DFT results

1. LaCN$_{2}$Cl (P2$_{1}$/m), under biaxial strain of -1.2% in the (001) plane: PBEsol distance from Cl to its farthest first-shell neighbor 3.449 Å, out-of-plane strain normal to (001) 1.062 %
2. C$_{7}$H$_{7}$ClO$_{4}$ (P-1), under biaxial strain of +4.5% in the (010) plane: HSE06+D3 distance from Cl to its farthest first-shell neighbor 1.723 Å
3. Pb$_{2}$ZnO$_{2}$Cl$_{2}$ (C2/m), under biaxial strain of +3% in the (001) plane: r2SCAN+rVV10 distance from Cl to its farthest first-shell neighbor 2.681 Å, out-of-plane strain normal to (001) -3.167 %
4. ScBi$_{2}$SeS$_{3}$Cl (Cm), under biaxial strain of +1.5% in the (001) plane: HSE06 distance from Cl to its farthest first-shell neighbor 4.214 Å, out-of-plane strain normal to (001) -0.963 %
5. Zn2OCl2 (Fddd), +1% uniaxial strain along [001]: HSE06 distance from Cl to its farthest first-shell neighbor 2.444 Å, mean lateral strain ε$_{lat}$ -0.586 %
6. hafnium tetrachloride (P2/c), under biaxial strain of -2% in the (001) plane: rev-vdW-DF2 distance from Cl to its farthest first-shell neighbor 2.647 Å, out-of-plane strain normal to (001) 1.108 %
7. C$_{10}$H$_{6}$Cl$_{2}$N$_{2}$O$_{4}$ (P-1), under biaxial strain of -2% in the (001) plane: r2SCAN+D3(BJ) distance from Cl to its farthest first-shell neighbor 1.720 Å
8. C₁₂H₁₆Cl₂AuN₄O₂ (P-1, #2), at p = 8 GPa: r2SCAN+D3(BJ) distance from Cl to its farthest first-shell neighbor 2.489 Å, relative volume variation -22.41 %
9. triclinic C₁₂H₁₂Br₂Cl₂AuN₂ (P1̄, #2), ε_[100] = -1.2%, uniaxial: r2SCAN+D3(BJ) distance from Cl to its farthest first-shell neighbor 1.720 Å
10. CH$_{2}$ClI (Pna2$_{1}$), under biaxial strain of +1% in the (001) plane: r2SCAN+D3(BJ) distance from Cl to its farthest first-shell neighbor 1.770 Å
11. CCl$_{3}$F$_{3}$Si (C2/m), under 1.5 GPa: HSE06+D3 distance from Cl to its farthest first-shell neighbor 2.002 Å
12. chlorine (Pbca), under 6 GPa: HSE06+D3 distance from Cl to its farthest first-shell neighbor 1.962 Å, relative volume variation -34.11 %
13. C$_{8}$H$_{12}$Cl$_{4}$N$_{4}$O$_{2}$V$_{2}$ (P-1), under 0.5 GPa: r2SCAN+D3(BJ) distance from Cl to its farthest first-shell neighbor 2.398 Å, relative volume variation -4.679 %
14. C$_{6}$H$_{2}$Ga$_{2}$Cl$_{2}$O$_{4}$ (P-1), +0.8% [100] uniaxial strain: HSE06+D3 distance from Cl to its farthest first-shell neighbor 2.123 Å, mean lateral strain ε$_{lat}$ 0.039 %
15. C$_{18}$H$_{16}$Cl$_{2}$N$_{4}$Pd (P-1), under 2 GPa: HSE06+D3 distance from Cl to its farthest first-shell neighbor 2.286 Å, relative volume variation -10.97 %
16. AgH$_{2}$OCl (Pmma), under biaxial strain of -2% in the (001) plane: r²SCAN distance from Cl to its farthest first-shell neighbor 2.239 Å, out-of-plane strain normal to (001) 2.708 %
17. C$_{18}$H$_{18}$Cl$_{2}$N$_{2}$O$_{2}$ (P-1), under biaxial strain of -1% in the (010) plane: r2SCAN+D3(BJ) distance from Cl to its farthest first-shell neighbor 1.743 Å, out-of-plane strain normal to (010) 0.570 %
18. C20H8Cl4N2 (P21/c), at 3 GPa: r2SCAN+D3(BJ) distance from Cl to its farthest first-shell neighbor 1.714 Å, relative volume variation -13.26 %
19. CH$_{3}$Cl (P2$_{1}$/c): rVV10 distance from Cl to its farthest first-shell neighbor 1.815 Å
20. gold(III) chloride (P2$_{1}$/c), under 0.5 GPa: r2SCAN+D3(BJ) distance from Cl to its farthest first-shell neighbor 2.352 Å, relative volume variation -3.573 %
21. C$_{2}$Cl$_{4}$N$_{3}$P (Cmcm), under 4 GPa: r2SCAN+D3(BJ) distance from Cl to its farthest first-shell neighbor 1.958 Å, relative volume variation -15.76 %
22. Sn$_{2}$H$_{2}$Cl$_{4}$ (P2$_{1}$/c), under biaxial strain of +2% in the (001) plane: r2SCAN+rVV10 distance from Cl to its farthest first-shell neighbor 2.357 Å
23. eriochalcite (H$_{4}$CuO$_{2}$Cl$_{2}$), under 7.5 GPa: r2SCAN+D3(BJ) distance from Cl to its farthest first-shell neighbor 2.285 Å, relative volume variation -16.30 %
24. C6Cl2N2S4 (P21/c), at 6 GPa: r2SCAN+D3(BJ) distance from Cl to its farthest first-shell neighbor 1.697 Å, relative volume variation -18.59 %
25. Mo$_{2}$O$_{2}$ICl$_{7}$ (P1), under 1 GPa: r2SCAN+rVV10 distance from Cl to its farthest first-shell neighbor 2.309 Å, relative volume variation -5.469 %
26. dichlorodifluoromethane (Fdd2): HSE06+D3 distance from Cl to its farthest first-shell neighbor 1.741 Å
27. C4H5ClN2O4 (P21/c), at 3 GPa: HSE06+D3 distance from Cl to its farthest first-shell neighbor 1.434 Å, relative volume variation -11.37 %
28. Ca$_{4}$H$_{6}$BrCl (C2/m), +3% [010] uniaxial strain: HSE06 distance from Cl to its farthest first-shell neighbor 3.342 Å, mean lateral strain ε$_{lat}$ -0.741 %
29. C$_{6}$H$_{10}$Cl$_{4}$N$_{4}$Pt (P-1): HSE06+D3 distance from Cl to its farthest first-shell neighbor 2.303 Å